DFT results

| compound | space group | system | method | remark | surface energy [J/m²] |
|---|---|---|---|---|---|
| Zr4BeN2 | Cmcm, No. 63 | (0 0 1) face | r²SCAN | - | 2.3 |
| V2SiO5 | I4_1/amd, No. 141 | (0 0 1) face | r²SCAN | - | 1.4 |
| NiCu4Al5 | C2/m, No. 12 | (4 0 -1) face, spin polarisation off | r²SCAN | - | 1.6 |
| CuAl5S8 | F-43m | (110) surface | r²SCAN | - | 0.7 |
| famatinite Cu3SbS4 | I-42m | (111) surface | r²SCAN+rVV10 | - | 0.5 |
| Sb4TeS2 | R-3m | (0001) surface | r²SCAN+D4 | - | 0.2 |
| BaSm2FeTe5 | I4/mcm, No. 140 | (1 1 2) face | r²SCAN | perhaps lowered by a distortion | 0.6 |
| AlAsO4 | I-4, No. 82 | (1 0 0) face | r²SCAN | - | 1.0 |
| U8CuSb8Te7 | I4mm, No. 107 | (0 0 1) face | r²SCAN+rVV10 | - | 0.5 |
| Cu2MnTe2 | F-43m, No. 216 | (1 0 0) face | r²SCAN | - | 0.4 |
| Y2Ge | P-62m, No. 189 | (11-20) face | GGA-PBEsol | - | 1.1 |
| PbTi(BO3)2 | R-3, No. 148 | (0001) face | r²SCAN | - | 0.4 |